Computed values

formula  symmetry  theory  D(E<sub>F</sub>) with spin-orbit interaction [per eV per atom]
Ir<sub>2</sub>Mo  Cmcm  r²SCAN  0.67